{"formula": "Si2H6* → SiH3SiH2* + H* on Mo(110) precovered with 10.7 O/nm²", "case": "1.12 nm² cell", "xc": "harmonic transition-state theory on r2SCAN+rVV10//rev-vdW-DF2", "remark": "the same calculation in rev-vdW-DF2 missed its lab check on clean surfaces' barriers; the layer rearranges into a higher form than its reference, and a lower one may exist; an adsorbate has partly split; an adsorbed state may be short-lived; it may split as it lands; the layer has a lower arrangement that the search missed; the barrier may be too low, as DFT didn't follow the whole path", "log₁₀ of the forward rate constant kf (s⁻¹) at 200 °C": 7.5, "log₁₀ of the forward rate constant kf (s⁻¹) at 300 °C": 8.6, "log₁₀ of the forward rate constant kf (s⁻¹) at 400 °C": 9.4}
{"formula": "the gas-phase dissociation GeH2(NMe2)⁻ → GeH(NMe2) + H⁻", "xc": "ωB97M-V//ωB97X-D3(BJ)", "remark": "not checked against measurements", "dissociation energy at 0 K [eV]": 2.43}
{"formula": "CCHCHCHCC* + O* → CCHCCHCC* + OH* step on the (10-15) surface of Ru", "xc": "harmonic transition-state theory on optB88-vdW//rev-vdW-DF2", "remark": "the same calculation in rev-vdW-DF2 missed its lab check on barriers; the barrier may be too low, as DFT didn't follow the whole path; the barrier may be far too high, as the path may not begin at the reactant's lowest pose", "log10 of the site-normalized forward rate constant in s⁻¹ at unit coverages, 200 °C": -11.8, "log10 of the site-normalized forward rate constant in s⁻¹ at unit coverages, 300 °C": -7.3, "log10 of the site-normalized forward rate constant in s⁻¹ at unit coverages, 400 °C": -4.2, "base-10 logarithm of the per-site reverse rate constant in s⁻¹ at 300 °C and unit coverages": 0.5}
{"formula": "zirconium boride", "sg": "P6/mmm, #191", "case": "interstitial aluminum (Al_i) diffusion", "xc": "PBEsol on r2SCAN geometries", "remark": "not checked against measurements; may not be converged with the cell's size; a lower path may be missing", "transition-state solution energy of Al, highest saddle, vs. elemental bulk Al [eV]": 12.14}
{"formula": "loss of one H atom from adsorbed SiH2Cl to the Co/Si-terminated CoSi2(110) surface, leaving SiHCl* and H*", "xc": "harmonic transition-state theory on r2SCAN+rVV10//rev-vdW-DF2", "remark": "the same calculation in rev-vdW-DF2 missed its lab check on barriers", "log₁₀ of the forward rate constant kf (s⁻¹) at 200 °C": 11.8, "log₁₀ of the forward rate constant kf (s⁻¹) at 300 °C": 12.1, "log₁₀ of the forward rate constant kf (s⁻¹) at 400 °C": 12.3, "base-10 logarithm of the per-site reverse rate constant in s⁻¹ at 300 °C and unit coverages": 11.8}
{"formula": "TiN (100), bare", "case": "reaction MoOCl4 → MoOCl3* + Cl* at a full inhibitor layer of bis(dimethylamino)dimethylsilane (bound by SiMe2(NMe2)2 → SiC4H12N* + C2H6N*; 1.1 per nm²), 1.78 nm² cell", "xc": "optB88-vdW//r2SCAN+rVV10", "remark": "not checked against measurements", "apparent activation energy relative to the separated reactants [eV]": -4.19, "activation barrier relative to the adsorbed state [eV]": 0.81, "shift of the transition-state energy by the inhibitor, inhibited less uninhibited surface, each at its best site [eV]": 0.57, "energy of the adsorbed products relative to the separated reactants [eV]": -4.20}
{"formula": "diamond-cubic germanium", "sg": "Fd-3m, #227", "case": "nitrogen-tin pair (N_Ge–Sn_Ge), at the measured lattice, charge +1", "xc": "r2SCAN", "remark": "such values missed their lab check; one k-point can split like atoms by about 0.3 eV", "initial-state EB(defective) − EB(pristine) for Ge 2p, averaged over 3 atoms 2.7 Å from the defect center [eV]": 1.01, "initial-state EB(defective) − EB(pristine) for Ge 2p, averaged over 3 atoms 3.3 Å from the defect center [eV]": 0.14, "initial-state EB(defective) − EB(pristine) for Ge 2p, averaged over 5 atoms 4.0 Å from the defect center [eV]": 0.29, "initial-state EB(defective) − EB(pristine) for Ge 2p, averaged over 3 atoms 4.8 Å from the defect center [eV]": 0.23}
{"formula": "H-precovered Al0.25Ga0.75N(0001), reaction site excepted", "case": "reaction NH3(g) + CH3* → NH2* + CH4(g) (exchange with a surface group; the molecule's H atom bonds to the surface group's C atom, and the rest of the molecule stays on the surface) at a surface Ga atom, H on three top atoms in four, a neighbouring Ga bears H, 1.04 nm² cell", "xc": "RPBE//r2SCAN+rVV10", "remark": "not checked against measurements; one random arrangement of the alloy", "Ea from the adsorbed state [eV]": 1.55, "TS energy vs. separated reactants [eV]": 0.30, "reverse reaction barrier relative to the adsorbed product state [eV]": 0.32}
{"formula": "low-density non-crystalline InGaZnO4 (mass density 5.24 g/cm³)", "case": "O atom (neighbours Ga at 1.81 Å (which has 3 O), In at 2.15 Å (5 O), In at 2.18 Å (5 O); 2.79 Å from the defect) at an O vacancy (charge +1; the missing O was bonded to 2 Ga and 2 Zn; nearest metals Ga at 1.7 Å, Ga at 1.9 Å, Zn at 2.5 Å, Zn at 3.3 Å and Zn at 3.7 Å)", "xc": "HSE06 on r2SCAN geometries", "remark": "a learned potential made the glass; this form is never the stable one in HSE06", "local s spin magnetization inside the PAW sphere [electrons]": 0.006, "l = 1 projected spin population in the atom's PAW augmentation sphere [electrons]": 0.053}
{"formula": "NH3-covered Hf/N-terminated HfN(100)", "case": "1.03 nm² cell", "xc": "optB88-vdW//rev-vdW-DF2", "remark": "not checked against measurements; the program warned about an electronic state", "mean adsorption energy per adsorbate at 6.8 per nm² (negative values mean binding) [eV]": -1.04, "mean adsorption energy per adsorbate at 7.8 per nm² (negative values mean binding) [eV]": -1.00, "mean adsorption energy per adsorbate at 8.8 per nm² (negative values mean binding) [eV]": -0.92, "mean adsorption energy per adsorbate at 9.7 per nm² (negative values mean binding) [eV]": -0.82}
{"formula": "rock-salt phase of MgO", "case": "(111) film at +1% biaxial strain, space group R-3m", "xc": "r2SCAN+rVV10", "remark": "not checked against measurements", "E(strained) − E(stress-free) [meV per formula unit]": 4.9, "average in-plane stress (tensile positive) [GPa]": 4.1}
{"formula": "ceria (cerium(IV) oxide)", "case": "arsenic-on-oxygen substitution", "xc": "DD-RSH-CAM", "remark": "this charge state isn't settled", "shortest As–O bond length, q = +7 [Å]": 1.83, "displacement of As from the lattice site in charge state +7 [Å]": 0.00, "shortest As–O bond length, q = +5 [Å]": 1.74, "displacement of As from the lattice site in charge state +5 [Å]": 0.34, "shortest As–O bond length, q = +3 [Å]": 1.80, "displacement of As from the lattice site in charge state +3 [Å]": 0.38}
{"formula": "hydroxylated α-Al2O3(0001), with 15.3 bridging OH per nm²", "case": "band of the O-H stretch of OH bonded to two Al (the higher in wavenumber of 2 such; 2 modes per cell) at the reacting site before the step O-H* + Hf(MeCp)2Me(OMe) → O-Hf(MeCp)2(OMe)* + CH4, 1.4 nm² cell", "xc": "PBEsol", "mean length of the bonds involved in the stretch [Å]": 0.968}
{"formula": "gas-phase dissociation ZnMe2(thf) → ZnMe(thf) + CH3", "case": "thf: tetrahydrofuran", "xc": "B2GP-PLYP-D3(BJ)//ωB97X-D3(BJ)", "remark": "not checked against measurements", "BDE(0 K) [eV]": 3.13}
{"formula": "a free-standing (101) film of 3 cation layers cut from polar orthorhombic (Pca21) HfO2", "case": "polar axis c, bare, faces named by its polarization as cut", "xc": "one-shot HSE06 on r2SCAN+rVV10 orbitals and geometries", "remark": "not checked against measurements; the film left that phase as it relaxed, and what it became depends on the search", "surface excess energy per unit area relative to the parent crystal, averaged over both sides [J m-2]": 1.576, "relative energy ΔE referenced to monoclinic P21/c bulk [meV per cation]": 1265.3}
{"formula": "vacancy-compensated Er-doped Hf0.5Zr0.5O2 (monoclinic, P21/c) with 6.25% Er on cation sites and 1.56% vacancies on O sites", "case": "clamped to the polar phase's (001) plane at -2% biaxial strain, in its own lowest orientation, one quasi-random Hf15Zr15Er2O63 cell", "xc": "HSE06 on r2SCAN+rVV10 geometries", "remark": "not checked against measurements; 4f levels left out", "calculated band gap (counting any defect levels) [eV]": 5.2}
{"formula": "amorphous TiO2 with 4.1 OH per nm²", "case": "reaction C6H6N* + H2 → aniline + H* at a full inhibitor layer of aniline (bound by aniline + OH* → C6H6N* + H2O; 2.7 per nm²), 1.46 nm² cell", "xc": "r2SCAN+rVV10", "remark": "one patch of a glass that a learned potential made", "H–N separation at the saddle point for the bond that forms [Å]": 1.37, "H–Ti separation at the saddle point for the bond that forms [Å]": 1.94, "H-H distance at the transition state, for a bond that the reaction breaks [Å]": 0.99, "N–Ti separation at the saddle point for the bond that breaks [Å]": 2.09, "lower bound on the imaginary frequency of the transition state [cm^-1]": 1220, "zero-point vibrational energy (ZPVE) correction to the transition-state energy vs separated reactants [eV]": 0.11}
{"formula": "a-SiO2 with an OH site density of 4.1 sites/nm²", "case": "reaction [C2H3O2]* + CoCp2 → C5H5* + [C2H3O2]Co(C5H5) (CoCp2 = bis(cyclopentadienyl)cobalt) at a full inhibitor layer of acetic acid (bound by AcOH + OH* → C2H3O2* + H2O; 3.4 per nm²), less one molecule per cell,, 1.45 nm² cell, gas at 10 Pa", "xc": "transition-state theory on rev-vdW-DF2//r2SCAN+rVV10", "remark": "not checked against measurements; a higher saddle may lie on the way; from a constrained structure, not a true saddle; one patch of a glass that a learned potential made; the slab has a lower form; with estimated vibrations", "log10(k/s⁻¹) from the adsorbed state at 250 °C": -8.6}
{"formula": "gas-phase reaction BH2OH → BHO + H2", "xc": "r2SCAN-D4//PBE0-D3(BJ)", "remark": "the same calculation in ωB97M-V missed its lab check on main-group barriers", "enthalpy barrier at 298 K for one step [kJ mol⁻¹]": 216.0}
{"formula": "reaction Al(Me-amd)(CH3)* → Al(CH3)* + Me-amd* on Rh(111)", "case": "Me-amd: N,N'-dimethylacetamidinate", "xc": "harmonic transition-state theory on r2SCAN+rVV10//rev-vdW-DF2", "remark": "the same calculation in rev-vdW-DF2 missed its lab check on barriers; the slab's lower magnetic state isn't used", "log₁₀ of the forward rate constant kf (s⁻¹) at 200 °C": 8.2, "log₁₀ of the forward rate constant kf (s⁻¹) at 300 °C": 9.2, "log₁₀ of the forward rate constant kf (s⁻¹) at 400 °C": 9.9, "base-10 logarithm of the per-site reverse rate constant in s⁻¹ at 300 °C and unit coverages": 10.5}
{"formula": "C", "sg": "Fd-3m", "case": "slip by 1/2[1-10] on (110)", "xc": "LDA on r2SCAN geometries", "remark": "not checked against measurements", "unstable stacking fault energy γ_usf with relaxation only normal to the slip plane [mJ/m²]": 14139}
{"formula": "amorphous oxide with a metal composition of In:Ga:Zn = 2:1:2", "case": "O atom (bonded to 2 In, 1 Ga and 1 Zn; to 1 In, 1 Ga and 1 Zn without the defect; 3.16 Å from the defect) at interstitial H (charge -1; as a hydroxyl; nearest metals Zn at 2.5 Å, In at 2.7 Å, Ga at 2.7 Å, Ga at 2.9 Å and Ga at 3.0 Å)", "xc": "LAK on r2SCAN geometries", "remark": "such values missed their lab check; a learned potential made the glass; it may ionize in a larger cell; metals trap two of the electrons, and in HSE06 such forms are almost never as stable as charge +1; includes a lasting rearrangement of the glass", "oxygen-17 quadrupolar coupling C_Q [MHz]": -2.72}
{"formula": "bare Cu2O(111)", "case": "ordered monolayer of the thiol C12H26S (R-SH → RS* + H*, R = dodecyl, H* on a surface anion), 4.84 molecules per nm², 3 per cell", "xc": "rev-vdW-DF2", "remark": "a non-stoichiometric surface may be more stable; the molecules pull a cation off the surface, and may etch it", "count of tail torsion angles in the gauche state [per cell]": 0, "avg. no. of bonds to substrate [per molecule]": 2.33, "average length of the bonds between the molecule's sulfur and surface copper [Å]": 2.26}
{"formula": "In2O3 (amorphous)", "case": "O atom (neighbours In at 2.13 Å (which has 5 O), In at 2.24 Å (5 O), In at 2.29 Å (5 O), In at 2.52 Å (6 O); 2.71 Å from the defect) at an O vacancy (charge +2; the missing O was bonded to 3 In; nearest metals In at 2.2 Å, In at 2.4 Å, In at 2.6 Å, In at 3.2 Å and In at 3.6 Å), 1 eV broadening, energy scale calibrated to ZnO's measured peak", "xc": "LAK with a full core hole on r2SCAN geometries", "remark": "such values missed their lab check; a learned potential made the glass", "onset energy of the oxygen K-edge NEXAFS spectrum at the 0.25 Mb level [eV]": 530.89, "O K-edge XAS centroid (528–548 eV) [eV]": 537.84, "E_peak (O K-edge XAS, peak 1 of 5) [eV]": 532.4, "O K-edge XAS peak position (peak 2 of 5) [eV]": 535.7, "energy of the 3rd of 5 absorption maxima at the oxygen K edge [eV]": 538.1, "O K-edge NEXAFS peak position (4th of 5) [eV]": 541.2}